{"compound": "reaction TiCpCl3(g) + 7 SiH2I2(g) → TiSi2(s) + CpH(g) + 7/2 SiI4(g) + 3/2 SiCl2(g) + 13/2 H2(g)", "method": "RPBE//rev-vdW-DF2", "remark": "this method missed its lab check, putting depositions too far uphill", "ΔE_elec of reaction [eV]": 3.17, "Δ_rG at 200 °C, p_i = 1 bar for every gas [eV]": 0.95, "Δ_rG at 300 °C, p_i = 1 bar for every gas [eV]": 0.54, "Δ_rG at 400 °C, p_i = 1 bar for every gas [eV]": 0.12}
{"compound": "ZrO₂(001) (monoclinic, clean surface)", "system": "etch step *OH + *OH → *O + H2O(g) (H2O forming from OH and a neighbouring OH; once the site has reacted with 2 HF), 1.07 nm² cell", "method": "r²SCAN+rVV10", "remark": "the initial surface may have a lower form; the surface is metastable, as it has a lower form", "ΔE_ZPE‡ [eV]": 0.01, "zero-point correction to the reaction energy to the separated products [eV]": -0.10}
{"compound": "alpha-Al₂O₃", "space_group": "R3̄c", "system": "complex of an oxygen vacancy and a carbon-on-aluminum substitution, net spin 1 μB at charge 0 and 2 μB at charge -1", "method": "DD-r²SCAN", "remark": "it has rearranged away from the named sites; one charge is never the lowest (negative U); the same atoms are lower as another defect; one vibration describes it poorly; such values missed their lab check", "electron–phonon coupling strength (Huang–Rhys factor) in charge state 0, from the geometry of charge state -1": 22, "effective phonon energy ħΩ in charge state 0, along the 0/-1 configuration coordinate [meV]": 94, "electron–phonon coupling strength (Huang–Rhys factor) in charge state -1, from the geometry of charge state 0": 68, "effective phonon energy ħΩ in charge state -1, along the 0/-1 configuration coordinate [meV]": 58}
{"compound": "Mn at the Σ5 (310)[001] symmetric tilt grain boundary in fcc Ir", "system": "substituting for Ir, 4.28 solute atoms per nm²", "method": "r²SCAN", "remark": "the solute changed the boundary's structure", "minimum Mn–Ir separation [Å]": 2.71, "Bader partial charge on the Mn solute [e]": 1.08, "expansion normal to the boundary relative to the clean boundary [Å]": 0.00, "magnetic moment of the Mn solute [Bohr magnetons]": 4.00}
{"compound": "V_O–H complex near the a-SiO₂/β-Ga₂O₃(2̄01) interface", "system": "1.0 Å into the β-Ga2O3 from interface 1", "method": "HSE", "remark": "one site in one model; a metastable level; the passivant doesn't stay bonded at the defect; its depth differs with its charge; this method missed its lab check", "(+2/+1) charge-state transition level above the valence-band edge of β-Ga₂O₃ [eV]": 1.32}
{"compound": "initially bare GaAs(110), after adsorbing 13.3 O per nm²", "system": "1.35 nm² cell", "method": "r²SCAN+rVV10", "remark": "a rebuilt layer, which a real surface needn't reach; from a provisional projection", "mean ICOHP of the O–Ga bonds of added O with 1 As and 1 Ga neighbors [eV]": -6.58, "ICOBI O–Ga bond order averaged over added O with 1 As and 1 Ga neighbors": 0.70, "avg. O–As ICOHP, added O bonded to 1 As and 1 Ga [eV]": -7.76, "avg. O–As ICOBI, added O coordinated by 1 As and 1 Ga atoms": 0.89}
{"compound": "α-cristobalite SiO₂(101) at a hydroxyl coverage of 4.9 nm⁻² (one OH per silanol Si)", "system": "reaction Ga-O-H* + SiMe3(NMe2) → Ga-O-SiMe3* + HNMe2 (next cycle's ligand exchange; following O-H* + GaMe3 → O-GaMe2* + CH4 and then O-GaMe2* + H2O → O-GaMe(OH)* + CH4 and then O-GaMe(OH)* + H2O → O-Ga(OH)2* + CH4; the grafted Ga is bonded to one O and one OH of the surface), 1.63 nm² cell", "method": "r²SCAN+rVV10", "remark": "the starting surface has a lower form", "post-reaction bond distance R(Si-O) of the newly formed bond [Å]": 1.66, "post-reaction bond distance R(H-O) of the newly formed bond [Å]": 0.98}
{"compound": "CdTe", "system": "germanium-on-cadmium substitution, charge +2, atom: Cd with 4 Te at 2.81 to 2.98 Å, 4.7 Å from the defect", "method": "r²SCAN ΔSCF", "remark": "such values missed their lab check, which had only other elements", "binding-energy shift of the Cd 3d photoemission peak from its position in the defect-free material [eV]": 0.57, "initial-state component of the cadmium 3d XPS chemical shift, referenced to the defect-free host [eV]": 0.58, "core-hole screening component of the cadmium 3d XPS chemical shift vs. the defect-free crystal [eV]": -0.01}
{"compound": "CCCHCC adsorbed on RuAl(110) exposing both Al and Ru atoms", "method": "rev-vdW-DF2", "remark": "this method missed its lab check", "reaction energy of formation from gaseous CH₄ and gaseous H₂ [eV]": 6.74}
{"compound": "amorphous In₃GaZn₂O₈ capped with amorphous Al₂O₃", "system": "O vacancy with added 2 H (charge +4; 6.8 Å into the amorphous In3GaZn2O8 from the interface; nearest its centre are O at 1.4 Å, In at 2.0 Å and In at 2.0 Å) in a stack", "method": "PBEsol on HSE06 geometries", "remark": "atoms' shifts narrowly missed their lab check; one small model of the interface; includes a wider rearrangement of the stack; an unsure alignment; the passivant doesn't stay bonded at the defect; the defect has rebonded away from its first site", "defect-induced initial-state Ga 2p core-level shift for one atom 5.6 Å from the defect center [eV]": 0.14}
{"compound": "H-terminated Si₀.₅Ge₀.₅(100)-(2×1) with one H per dimer atom", "system": "etch step H2O2(g) → H2O (near the surface, with no covalent bond to it) + O (on a further Si and a further Si), with the surface's Si-Si parted (the first reaction of H2O2 near the Si-Ge back bond of (*Ge)2(*GeH)SiH), near the site: one Ge that starts bonded to Si at 2.39, Si at 2.40, Si at 2.44 and Ge at 2.45 Å, 1.22 nm² cell", "method": "r²SCAN+rVV10", "remark": "not checked against measurements; one random arrangement of the alloy", "initial-state adsorption energy E_ad (negative for binding) [eV]": -0.31, "reaction energy from separated reactants to product [eV]": -5.01}
{"compound": "amorphous-phase Ru₃₆Si₅₄O₁₀", "system": "melt-quenched", "method": "LDA on PBEsol geometries", "remark": "its elements have begun to separate, so it may depend on the cell's size; a learned potential made the glass", "g(E_F) [states/(eV atom)]": 0.28}
{"compound": "hydroxyl-covered anatase TiO₂(001) with a terminal OH density of 4.7 × 10¹⁴ cm⁻²", "system": "O atom (bonded to C and Hf) of intact adsorbed Hf(OMe)4, coverage 0.78 per nm²", "method": "r²SCAN ΔSCF on r²SCAN+rVV10 geometries", "remark": "not checked against measurements; the real surface's full reconstruction is left out", "O 1s BE shift (ref. O bound to C and Hf in Hf(OMe)4 vapor) [eV]": 0.07, "initial-state part of the O 1s shift (relative to O bonded to C and Hf in gaseous Hf(OMe)4) [eV]": 1.30, "final-state (screening) part of the O 1s shift (relative to O bonded to C and Hf in gaseous Hf(OMe)4) [eV]": -1.23}
{"compound": "GaP", "system": "iridium-on-gallium substitution, net spin 0 μB at charge 0 and 1 μB at charge -1, in a metastable form at charge -1", "method": "HISS", "remark": "the spin is unsure; this method missed its lab check", "trap level E_t − E_v (0/1-) [eV]": 1.40, "trap depth E_c − E_t (0/1-) [eV]": 1.15}
{"compound": "amorphous Ga-Zn oxide (Ga:Zn = 1:1)", "system": "Zn atom (neighbours O at 1.90, 1.92 and 1.93 Å; nearest metal Ga at 3.20 Å; 2.56 Å from the defect) at an O vacancy holding one H (charge 0; as H on metal; the missing O was bonded to 2 Ga and 2 Zn; nearest metals Zn at 1.8 Å, Ga at 2.1 Å, Zn at 2.6 Å, Ga at 2.8 Å and Zn at 3.1 Å)", "method": "LAK on r²SCAN geometries", "remark": "a learned potential made the glass; it may ionize in a larger cell; this form is never the stable one in HSE06", "spin-up minus spin-down s-electron count in the atomic PAW sphere [electrons]": 0.018, "p-orbital spin population in the atom's PAW sphere [electrons]": 0.006, "l = 2 spin population in the atom's PAW augmentation sphere [electrons]": 0.000}
{"compound": "AlN", "system": "technetium-on-aluminum substitution, net spin 5 μB at charge -1 and 4 μB at charge -2", "method": "HSE", "remark": "such energies were too low in their lab check", "vertical photoionization energy for electron emission from charge state -2 [eV]": 1.29, "vertical emission energy for radiative hole capture at charge state -2 [eV]": 4.30}
{"compound": "O interstitial near the amorphous HfO₂/amorphous InGaZnO₄ interface", "system": "6.9 Å into the amorphous InGaZnO4 from interface 2, bonded to 1 In + 1 O + 1 Zn at charge 0, bonded to 1 Ga + 3 Zn at charge -2", "method": "HISS", "remark": "one site in one model; shallow levels aren't counted; includes a wider rearrangement of the stack; the defect moves or rebonds away from this site; its depth differs with its charge", "equilibrium trap charge state with E_F at E_v of a-InGaZnO₄ [e]": 0.00, "stable charge q with the Fermi energy at the amorphous InGaZnO₄ conduction-band edge [e]": -2}
{"compound": "reaction 3 WOF4(g) + 3/2 CH3CH(CH3)OH(g) → W(s) + 2 WF6(g) + 9/2 CO(g) + 6 H2(g)", "method": "RPBE//rev-vdW-DF2", "remark": "this method missed its lab check, putting depositions too far uphill", "ΔE_elec of reaction [eV]": 9.61, "Δ_rG at 200 °C, p_i = 1 bar for every gas [eV]": 3.27, "Δ_rG at 300 °C, p_i = 1 bar for every gas [eV]": 2.24, "Δ_rG at 400 °C, p_i = 1 bar for every gas [eV]": 1.20}
{"compound": "reaction AlH3(N(CH3)3)* → AlH2(N(CH3)3)* + H* on Al-terminated θ-CuAl2(001) precovered with 21.9 Cu per nm²", "system": "1.46 nm² cell", "method": "harmonic transition-state theory on rev-vdW-DF2", "remark": "this method missed its lab check on clean surfaces' barriers; the surface itself rearranges; the layer rearranges into a lower form than its reference; an adsorbed state may be short-lived; it may split as it lands; the layer has a lower arrangement that the search missed; counts from the reactant's rearranged layer; the layer is metastable; may be too fast, as any rise to the separated fragments isn't counted", "200 °C forward rate constant, log10(k/s⁻¹)": 12.5, "300 °C forward rate constant, log10(k/s⁻¹)": 12.6, "400 °C forward rate constant, log10(k/s⁻¹)": 12.7}
{"compound": "(2×1)-reconstructed Si(100) surface with each dimer atom capped by a single H", "system": "band of the rock of CH3 bonded to N (the 2nd highest in wavenumber of 3 such; one mode per cell) at the reacting site after the step Si-H* + Mo(NtBu)2(NMe2)2 → Si-Mo(NtBu)2(NMe2)* + HNMe2, 1.2 nm² cell", "method": "r²SCAN+rVV10", "remark": "not checked against measurements; the product may have lower forms", "infrared band strength per cell for out-of-plane polarisation [km/mol]": 0.3}
{"compound": "single Cr adatom on 1L h-BN", "method": "rev-vdW-DF2", "remark": "the same calculation in r2SCAN+rVV10 missed its lab check on metal adatoms", "adsorption energy relative to the free atom (negative = bound) [eV]": -0.246}
{"compound": "4H-SiC", "space_group": "P63mc", "system": "Mo on Si's site, 4H polytype, charge +1, spin 1/2, on the quasi-cubic site of Si, about Cs symmetry, nucleus: C with 3 Si at 1.88 to 1.91 Å and 1 Mo at 1.98 Å, 1.98 Å from the atom with the most spin, mean of 2 alike", "method": "HSE", "¹³C hyperfine tensor eigenvalue with the smallest absolute value [MHz]": -9.43, "¹³C hyperfine tensor eigenvalue with the second-largest absolute value [MHz]": -14.6, "A(¹³C) principal value (largest in magnitude) [MHz]": -16.7, "core spin-polarisation contribution to the ¹³C Fermi contact term [MHz]": 1.13}
{"compound": "borosilicate glass (BSG) with 4 B atoms per 15 Si atoms (Si₃₀B₈O₇₂ cell)", "system": "one He atom, at one cell's bottleneck, in a ring of 6 Si, 2 B and 8 O atoms, centred 2.07 Å from the nearest atom of the undisturbed glass, closest contact He to O 2.26 Å", "method": "PBE0-D3(BJ) on r²SCAN+rVV10 geometries", "remark": "not checked against measurements; the glass is a bond-switching model", "percolation barrier for permeation through the glass, measured from the free gas [eV]": 0.27, "overall diffusion barrier along the optimal minimum-energy path (MEP) through the glass, referenced to the lowest-energy site [eV]": 0.31}
{"compound": "hexagonal La₂O₃", "system": "complex of an aluminum-on-lanthanum substitution and an aluminum-on-lanthanum substitution, charge 0, atom: O with 2 Al at 1.81 to 1.86 Å and 2 La at 2.56 to 2.57 Å, 1.8 Å from the defect", "method": "HSE06 ΔSCF on r²SCAN geometries", "remark": "such values missed their lab check", "O 1s XPS chemical shift vs. the equivalent site in the defect-free crystal [eV]": 1.33, "O 1s core-level shift with respect to the site-averaged pristine bulk value [eV]": 1.46}